LiTlPbCl6 (space group P-31c)
functional: r²SCAN
non-SOC r2SCAN band gap: 2.19 eV

La[B(OH)4](SO4)·H2O (space group P-1)
functional: r²SCAN
non-SOC r2SCAN band gap: 5.74 eV

C20H16Cl2O4S2 (space group P-1)
functional: r²SCAN
non-SOC r2SCAN band gap: 3.43 eV

BaCaSn2O6 (space group Pmn21)
functional: r²SCAN
non-SOC r2SCAN band gap: 2.44 eV

InGeF5 (space group C2/m)
functional: r²SCAN
non-SOC r2SCAN band gap: 3.04 eV

InSnF5 (space group Immm)
functional: r²SCAN
non-SOC r2SCAN band gap: 2.81 eV

ScMoO4Cl (space group C2/m)
functional: r²SCAN
non-SOC r2SCAN band gap: 3.54 eV

BaPaPO2 (space group P4mm)
functional: r²SCAN
non-SOC r2SCAN band gap: 1.22 eV

C10H16O4 (space group P21)
functional: r²SCAN
non-SOC r2SCAN band gap: 4.71 eV

sodium lanthanum sulfide (space group R-3m)
functional: r²SCAN
non-SOC r2SCAN band gap: 2.87 eV

SrCeAg2Br8 (space group P-1)
functional: r²SCAN
non-SOC r2SCAN band gap: 0.42 eV

CsRbCl6 (space group P2/m)
functional: r²SCAN
non-SOC r2SCAN band gap: 2.69 eV

CsLaTe2 (space group R-3m)
functional: r²SCAN
non-SOC r2SCAN band gap: 1.94 eV

Ba2H3At (space group P-3m1)
functional: r²SCAN
non-SOC r2SCAN band gap: 2.75 eV

K2IrAgH6 (space group P-3m1)
functional: r²SCAN
non-SOC r2SCAN band gap: 3.06 eV

SrBe(OH)4 (space group I41/acd)
functional: r²SCAN
non-SOC r2SCAN band gap: 5.00 eV